First-principles data

At the r2SCAN meta-GGA level, SnSrSiO₅ (C2/c) shows a static dielectric constant of 12.1.
At the r2SCAN meta-GGA level, V₂MgAg₂BaO₈ (P3̄) shows a static dielectric constant of 14.6.
At the r2SCAN and r2SCAN+rVV10 level, Ir₂SnS₅ (P2/m) shows a static dielectric constant of 12.2.
According to r2SCAN and r2SCAN+rVV10, RuC₄O₄ (Ibam) has a static dielectric constant of 6.4.
At the r2SCAN meta-GGA level, benitoite-type CaKP₃O₉ shows a static dielectric constant of 5.0.
According to r2SCAN+rVV10 and HSE06, C12H8Cl2MnN4 (P21/c) has a static dielectric constant of 4.3.
According to r2SCAN meta-GGA, Rh₂ZrHfSb₂ (R3m) has a static dielectric constant of 21.1.
At the r2SCAN meta-GGA level, ScCuBa₂O₄ (P4/mmm) shows a static dielectric constant of 18.3.
According to r2SCAN meta-GGA, ZnNa₂S₂ (Ibam) has a static dielectric constant of 10.9.
According to r2SCAN and PBEsol+U, spinel Sc₂MnSe₄ has a static dielectric constant of 16.3.
According to r2SCAN meta-GGA, RhGaCa₂O₅ (Cmc2₁) has a static dielectric constant of 14.2.
According to r2SCAN+U and HSE06, V₃K₂O₈ (P4bm) has a static dielectric constant of 8.8.
According to r2SCAN meta-GGA, Te₂SO₄F₆ (P2₁2₁2₁) has a static dielectric constant of 8.2.
At the r2SCAN meta-GGA level, NdKP₄O₁₂ (P2₁) shows a static dielectric constant of 6.5.
According to r2SCAN meta-GGA, MgPdPt2O6 (Cmmm) has a static dielectric constant of 12.4.
At the r2SCAN+U and HSE06 level, NiSn(BO3)2 (R-3) shows a static dielectric constant of 8.0.